crystal  case  method  remark  ΔE_seg from a substitutional site in bulk RhAl (negative = attractive) [eV]
Ag substituting for Al at the Σ3 (111)[1-10] symmetric tilt grain boundary in CsCl-type RhAl  substituting on the most open Al site, one solute atom per 0.61 nm²  DFT (r2SCAN)  not checked against measurements  -0.48